Crystal	Space group	Case	Functional	Remark	Result
non-crystalline HfSiO4	-	reaction Si-O + HCl → Si-Cl + H-O of one molecule with one Si-O bond, for one representative 1.62 Å Si–O bond, attacked Si coordinated by 4 O, leaving O by 2 Si, Si–O–Si angle 138°	PBE0-D3(BJ) on r2SCAN+rVV10 geometries	a learned potential made the glass; the attacked bond doesn't fully break	theoretical transition-state band gap at Γ 5.96 eV; theoretical HOMO–LUMO gap of the product cell at Γ 6.33 eV
the gas-phase dissociative ionization e⁻ + AsMe2(OiPr) → AsMe2 + OiPr⁺ (rearranged) + 2 e⁻	-	-	PBE0-D3(BJ)//ωB97X-D3(BJ)	not checked against measurements	thermochemical threshold Eth(0 K) 8.62 eV
monoclinic HfO2	P21/c	S on O's site next to Ti on Hf's site, charge +4, at a 3-fold site of O, C1 symmetry	HSE06 at r2SCAN's lattice	-	mean separation of the defect's sulfur atom from 2 neighbouring oxygen atoms 1.569 Å
a-InGaZnO (In:Ga:Zn = 3:1:1)	-	In atom (bonded to 6 O; 3.37 Å from the defect) at interstitial H (charge -1; as H on metal; nearest metals Zn at 1.6 Å, In at 2.0 Å, In at 2.7 Å, Ga at 3.1 Å and In at 3.4 Å)	HSE06 on r2SCAN geometries	such values missed their lab check, which had only other elements; a learned potential made the glass; usually not the lowest form at this charge	¹¹⁵In NQCC (C_Q) -196 MHz
a-InGaZnO (In:Ga:Zn = 3:2:1)	-	In atom (bonded to 6 O; 3.74 Å from the defect) at interstitial H (charge +1; as a hydroxyl; nearest metals Ga at 2.4 Å, Zn at 2.4 Å, Zn at 2.6 Å, In at 2.6 Å and In at 2.7 Å)	LAK on r2SCAN geometries	such values missed their lab check, which had only other elements; a learned potential made the glass	¹¹⁵In NQCC (C_Q) -169 MHz
clean silicon (100) surface with p(2×2) dimer buckling	-	band of the bend of CH bonded to two C and Hf (mixed with the skeletal bend at CH bonded to two C and Hf; the 6th highest in wavenumber of 6 such; 4 modes per cell) at the reacting site after the step HfCp(NMe2)3 → Hf(C5H5)(NMe2)2* + NMe2*, simulation cell of 1.2 nm²	rev-vdW-DF2	the product may have lower forms	intensity-weighted average harmonic wavenumber 811 cm⁻¹
β-Si3N4	P63/m	As on N's site, 6h N site, charge -2, As relaxed off the site, no free-carrier scattering, averaged over directions	r2SCAN + T-matrix and Boltzmann transport	this method missed its lab check on dopants that give free carriers; the defect's scattering is probably a little low; may not be converged in the phonon mesh; this method makes the pure crystal's conductivity far too high; a defect's relative effect may be much too large	concentration of defects at which the phonon thermal conductivity at 300 K falls by 10% 2.3e+18 per cm³; concentration of defects at which the phonon thermal conductivity at 300 K falls by 50% 3e+19 per cm³
bilayer of GaSe-type Ga2SeTe (Se-Ga-Ga-Te from the bottom) on SnSe2 in AbC AccA stacking	-	atomic planes listed from the bottom, A/B/C for anions, layers strained to share one in-plane unit cell	rev-vdW-DF2	not checked against measurements; rough, as the gap is nearly or fully closed	theoretical band gap 0.1 eV
CH3OH adsorbed on Mo(321) precovered with 6.3 I per nm²	-	1.11 nm² cell	RPBE//rev-vdW-DF2	the same calculation in rev-vdW-DF2 missed its lab check on clean surfaces	adsorbate binding energy (negative = attractive) 0.00 eV; change in E_ads with respect to the pristine surface (positive = less strongly bound) 0.46 eV
ferroelectric Pca2_1 ZrO2(111) film sandwiched between Ru(0001) electrodes under short-circuit conditions	-	6 cation planes thick, hcp Ru strained to fit the film, abrupt single-domain model, polarization counted from cubic fluorite, with 1/2 O removed and 1/2 F added for each outermost cation at its top interface, polarized away from the top interface, at the interface that the polarization points toward	r2SCAN+rVV10	not checked against measurements	interfacial O–Ru contact density (O in the film, Ru in the electrode) 6.6 per nm²; minimum distance between O in the film and Ru in the electrode 2.03 Å; mean contact distance between the film's oxygen and the electrode's ruthenium atoms 2.08 Å; interfacial Zr–Ru contact density (Zr in the film, Ru in the electrode) 30.6 per nm²; minimum distance between Zr in the film and Ru in the electrode 2.96 Å; mean contact distance between the film's zirconium and the electrode's ruthenium atoms 3.35 Å
a shorted capacitor of polar (Pca21) HfO2 (001) between NiO2-ended LaNiO3(001) electrodes	-	8 cation planes thick, cubic perovskite LaNiO3 strained to fit the film, abrupt single-domain model, polarization counted from cubic fluorite	r2SCAN+rVV10	the same calculation in HSE06 missed its lab check; the electrode is strained by up to 6.6%; an electrode reconstructed; sensitive to spin; a band edge is near the Fermi level in r2SCAN+rVV10, so carriers may spill into the film	electron SBH at the interface on the tail side of the polarization vector 4.85 eV; n-type SBH (polarization into the interface) 4.67 eV; hole barrier height for polarization directed away from the interface 0.10 eV; EF − EV at the interface that the polarisation points towards 0.28 eV
AlN (10-10) face with all top aluminum sites singly occupied by NH2 and all top nitrogen sites singly occupied by hydrogen	-	Cl atom (bonded to B) of intact adsorbed BCl3, surface coverage 1.08 nm⁻²	PBEsol ΔSCF on r2SCAN+rVV10 geometries	not checked against measurements	Cl 2p3/2 XPS chemical shift referenced to the Cl atom bonded to B in the free BCl3 molecule -3.62 eV